surface reaction MoO2(CH3)Br(ads) + H(ads) → MoO2Br(ads) + CH4(ads) on Mo(110)
functional: harmonic transition-state theory on optB88-vdW//rev-vdW-DF2
remark: the same calculation in rev-vdW-DF2 missed its lab check on barriers; only an estimate, as no saddle converged
log10 of the site-normalized forward rate constant in s⁻¹ at unit coverages, 200 °C: -3.2
log10 of the site-normalized forward rate constant in s⁻¹ at unit coverages, 300 °C: -0.2
log10 of the site-normalized forward rate constant in s⁻¹ at unit coverages, 400 °C: 1.9
log10(k_rev/s⁻¹) at 300 °C, per site at unit coverages: 0.4

indium gallium oxide (amorphous, 2 In per 1 Ga), O atom (neighbours In at 2.13 Å (which has 6 O), In at 2.16 Å (6 O), In at 2.17 Å (6 O), In at 2.35 Å (6 O); 2.87 Å from the defect) at interstitial H (charge -1; as H on metal; nearest metals In at 1.8 Å, In at 2.2 Å, In at 2.5 Å, In at 3.0 Å and In at 3.2 Å)
functional: r2SCAN ΔSCF
remark: not checked against measurements; a learned potential made the glass; usually not the lowest form at this charge; includes a lasting rearrangement of the glass; without the cell's charged background, about 0.2 eV higher per unit of positive charge
O 1s XPS binding energy shift vs. the mean over O atoms in the defect-free film: -0.03 eV

HfO2 in the tetragonal P42/nmc phase, clamped to the polar phase's (101) plane at -2% biaxial strain, in its own lowest orientation
functional: r2SCAN+rVV10
ECN of Hf: 6.6
mean interatomic distance from Hf to its bonded neighbors: 2.123 Å
ECN of O: 3.3
mean interatomic distance from O to its bonded neighbors: 2.123 Å

gas-phase dissociative ionization e⁻ + GeF4(NMe3) → GeF4⁺ + NMe3 + 2 e⁻
functional: B2GP-PLYP-D3(BJ)//ωB97X-D3(BJ)
remark: not checked against measurements
thermochemical onset at 0 K: 15.94 eV

initially bare NiAl(110), after adsorbing 4.3 Br per nm², 0.92 nm² cell
functional: RPBE//r2SCAN+rVV10
remark: r2SCAN+rVV10 missed its lab check on level shifts
surface work function: 4.19 eV
work function change relative to the unmodified surface: -0.43 eV

methylated a-SiO2 slab modeling SiOCH, bearing 2.8 Si-CH3 groups and 1.4 OH groups per nm², reaction Si(OH)(OtBu)3 → C12H27O4Si* + H* (by O-H scission, opening one of the surface's Si-O bonds; Si(OH)(OtBu)3 = tris(tert-butoxy)(hydroxy)silane), 1.45 nm² cell
functional: optB88-vdW//r2SCAN+rVV10
remark: r2SCAN+rVV10 missed its lab check on barriers; a lower path may exist; one patch of a glass that a learned potential made; the slab may have a lower form
barrier height measured from the adsorbed state: 1.52 eV
ETS relative to the separated reactants: 0.16 eV

Si_N (inner site) in free-standing monolayer WSi2N4
functional: r2SCAN+rVV10
remark: the same atoms are lower as another defect; not checked against measurements
formation energy when neutral (from diamond-structure Si and N2 gas): 7.58 eV

WSi2 in I4/mmm, Ni migration by the vacancy mechanism, on W's site, paired with a vacancy of W, rich limits set by the pure elements or spontaneous vacancies, ignoring other compounds
functional: PBEsol on r2SCAN geometries
remark: the same calculation in r2SCAN missed its lab check; may not be converged with the cell's size; an upper bound; diffusion in real samples may be far faster
diffusion activation energy at the equilibrium vacancy concentration under W-rich conditions: 9.54 eV
diffusion activation energy at the equilibrium vacancy concentration under Si-rich conditions: 8.20 eV

Co(CH2CCH2)(CO)2 adsorbed on the Co(0001) surface
functional: rev-vdW-DF2
remark: some starts fell apart, so it may be short-lived
q_ads (Bader): -1.38 e
work-function difference between the surface with and without the adsorbate, one adsorbate per 0.85 nm²: -0.33 eV
highest adsorbate normal-mode frequency (harmonic approximation): 3048 cm⁻¹

cubic BAs in F-43m, Ga at the B position (Ga(B))
functional: DD-RSH-CAM
single stable charge state of the dopant: 0.00 e

orthorhombic HfO2(100) slab supported on non-crystalline Al2O3, Al atom (bonded to 6 O at 1.91 to 2.01 Å; 1.0 Å into the amorphous Al2O3 from the interface) in a stack
functional: HSE06 ΔSCF
remark: atoms' shifts narrowly missed their lab check; one small model of the interface; the frozen core made Al's shifts 12% off in test molecules
Al 2p XPS peak shift towards higher binding energy from the average position inside the amorphous Al2O3: 0.32 eV

pristine (110) facet of W, ordered monolayer of the thiol C6H5F9S (R-SH → RS* + ½ H2, R = 1H,1H,2H,2H-perfluorohexyl)
functional: optB88-vdW on rev-vdW-DF2 geometries
remark: this kind of calculation missed its lab check
SAM packing density with the lowest energy per adsorbate (2.36 vs 2.83 vs 3.54): 2.36 molecules/nm²

additional O adatom on Ru(10-15) already carrying 14.8 O atoms/nm², 1.35 nm² cell
functional: rev-vdW-DF2
remark: the layer rearranges into a higher form than its reference, and a lower one may exist; the search may have missed a lower arrangement of the layer
d(O_ads–Ru_surf), shortest: 1.89 Å

Si(001)-(2×1):H surface, band of the Si-H stretch of SiH bonded to three Si (2 modes per cell) at the reacting site before the step BH3(g) + H* → BH2* + H2(g) (at a surface Si atom), 2.4 nm² cell
functional: r2SCAN+rVV10
d_avg of the bonds involved in the stretching mode: 1.493 Å
bond-parallel Cartesian force constant k∥ between the two bonded atoms: 16.1 eV/Å²

amorphous Si2N2O slab bearing NH2 (1.7 nm⁻²), OH (3.4 nm⁻²) and NH (3.4 nm⁻²), reaction Ru(tmm)(CO)3 → Ru(tmm)(CO)2* + CO (Ru(tmm)(CO)3 = tricarbonyl(trimethylenemethane)ruthenium) at a full inhibitor layer of (dimethylamino)trimethylsilane (bound by SiMe3(NMe2) + H* → SiC3H9* + C2H7N; 2.5 per nm²), less one molecule per cell,, 1.18 nm² cell
functional: HSE06-D3(BJ)//r2SCAN+rVV10
remark: not checked against measurements; its edge-sharing tetrahedra may be unusually reactive; one patch of a glass that a learned potential made; the slab has a lower form
ETS relative to the separated reactants: 1.25 eV
barrier height measured from the adsorbed state: 1.88 eV
increase in TS energy caused by the inhibitor, relative to the uninhibited surface, each at its best site: 0.29 eV
ΔE, separated reactants → adsorbed products: 0.66 eV
ΔEr for non-interacting reactants going to non-interacting products: 0.95 eV

monoclinic As2Se3 in P21/c, B at the As position (B(As)), on the 4e site with 3 Se neighbours at a mean 2.42 Å
functional: DD-RSH-CAM
nearest-neighbor B-Se distance (charge state 0): 1.94 Å
off-centre displacement of the B atom at charge 0: 0.96 Å
nearest-neighbor B-Se distance (charge state -2): 1.99 Å
off-centre displacement of the B atom at charge -2: 0.79 Å

amorphous InGaZnO4 (cooled at 3 K/ps), 24 In atoms, defect-free, quenched sample 3
functional: r2SCAN
remark: not checked against measurements; a learned potential made the glass
mean initial-state 1s binding energy of the 9 In atoms bound to 5 O minus that of all In atoms: 0.08 eV
mean initial-state 1s binding energy of the 14 In atoms bound to 6 O minus that of all In atoms: -0.07 eV

2L α-In2Se3 (tetrahedral sides inward, AcBbA/BcCaB → AcBbA/CaAbC sliding), under a vertical pressure of 0.5 GPa, sites lettered from the bottom, anions in capitals
functional: LDA
remark: the same calculation in r2SCAN+rVV10 missed its lab check; a layer's own planes slip at some shifts, so it may keep its form only by symmetry
shear domain-wall width w from the Frenkel-Kontorova (FK) model: 2.89 nm

splitting of surface-bound SiCl3N(C(CH3)(NCH3))(CH3) into surface-bound SiCl2N(C(CH3)(NCH3))(CH3) and one Cl adatom on the NiSi2(111) slab terminated by silicon
functional: rev-vdW-DF2
remark: the saddle is mainly another motion than the bond's breaking
transition-state Si–Cl bond length for the bond being broken: 2.07 Å
absolute value of the transition-state imaginary frequency, frozen slab: 77 cm⁻¹
Bader charge on the adsorbate in the transition state (net): -0.40 e
ZPE correction to the forward barrier: -0.03 eV

gas-phase DEA channel V(SiH3)3 + e⁻ → V(SiH3)2 + SiH3⁻
functional: PBE0-D3(BJ)//ωB97X-D3(BJ)
remark: not checked against measurements
thermochemical onset at 0 K: 0.22 eV

gas-phase dissociation RuCpCl(CO) → RuCp(CO) + Cl
functional: ωB97M-V//ωB97X-D3(BJ)
remark: not checked against measurements
bond strength (BDE, 0 K): 4.05 eV

F_O defect in a-In-Ga-Zn-O with a cation ratio of In:Ga:Zn = 5:1:6, at an O site originally bonded to Ga at 1.87 Å, Zn at 2.02 Å, Zn at 2.10 Å, Zn at 2.14 Å
functional: HSE06
remark: a learned potential made the glass; not checked against measurements; one site in one model; may include the glass's own relaxation
transition level (+/−) below Ec: -0.75 eV

4H-SiC in P63mc, F at the C position adjacent to an interstitial F atom (F(C)–F(i)), 4H polytype, charge +1, spin 1/2, on the quasi-cubic site of C, about C1 symmetry, nucleus: Si with 1 F at 1.76 Å and 3 C at 1.83 to 1.85 Å, 3.51 Å from the atom with the most spin
functional: HSE06
remark: probably depends on the cell's size; the isotropic part lacks core polarization
²⁹Si Fermi contact term: -12.9 MHz
²⁹Si anisotropic hyperfine parameter b (with A∥ = a + 2b): -7.78 MHz

gallium zinc oxide (amorphous, 1 Ga per 2 Zn), Zn atom (neighbours O at 1.88, 1.94, 1.97 and 2.01 Å; nearest metal Ga at 2.98 Å; 5.96 Å from the defect) at an O vacancy holding one H (charge 0; as H on metal; the missing O was bonded to 4 Zn; nearest metals Zn at 1.7 Å, Zn at 2.0 Å, Zn at 2.3 Å, Zn at 2.7 Å and Zn at 3.2 Å)
functional: LAK on r2SCAN geometries
remark: not checked against measurements; a learned potential made the glass; it may ionize in a larger cell; the isotropic part lacks core polarization; this form is never the stable one in HSE06
isotropic ⁶⁷Zn hyperfine coupling constant: 14.6 MHz
smallest-magnitude principal value of the ⁶⁷Zn hyperfine tensor: 13.2 MHz
intermediate-magnitude principal value of the ⁶⁷Zn hyperfine tensor: 13.8 MHz
principal ⁶⁷Zn hyperfine coupling constant of largest magnitude: 16.8 MHz